{"compound": "Os3Ir(20-21) surface", "space_group": "#194", "method": "r2SCAN meta-GGA", "specific surface energy [J m⁻²]": 3.47}
{"compound": "Ga2SnO4(0 1 1) surface", "space_group": "#40", "method": "r2SCAN meta-GGA", "remark": "may be polar", "specific surface energy [J m⁻²]": 1.05}
{"compound": "Gd3HfO5N", "space_group": "Cmc21", "system": "(221) surface", "method": "r2SCAN meta-GGA", "specific surface energy [J m⁻²]": 1.22}
{"compound": "BaSrSiO4(0 0 1) surface", "space_group": "#62", "method": "r2SCAN meta-GGA", "specific surface energy [J m⁻²]": 0.80}
{"compound": "YZrN2(10-14) surface", "space_group": "#166", "method": "r2SCAN meta-GGA", "specific surface energy [J m⁻²]": 1.35}
{"compound": "Sc3HfOs8(01-12) surface", "space_group": "#156", "method": "r2SCAN meta-GGA", "specific surface energy [J m⁻²]": 2.56}
{"compound": "Ba2YF7(0 0 1) surface", "space_group": "#15", "method": "r2SCAN meta-GGA", "specific surface energy [J m⁻²]": 0.53}
{"compound": "AgCu2VO4(1 1 -1) surface", "space_group": "#15", "method": "r2SCAN meta-GGA", "remark": "may be polar", "specific surface energy [J m⁻²]": 0.43}
{"compound": "Cs3Ga3Te2S4(1 1 0) surface", "space_group": "#15", "method": "r2SCAN meta-GGA", "specific surface energy [J m⁻²]": 0.11}
{"compound": "Fe2Co3Pd6Sn(0 0 1) surface", "space_group": "#123", "method": "r2SCAN meta-GGA", "specific surface energy [J m⁻²]": 1.47}
{"compound": "LaIrC2(1 1 0) surface", "space_group": "#76", "method": "r2SCAN meta-GGA", "specific surface energy [J m⁻²]": 1.25}
{"compound": "Zn4Sb2O9(0001) surface", "space_group": "#165", "method": "r2SCAN meta-GGA", "specific surface energy [J m⁻²]": 0.70}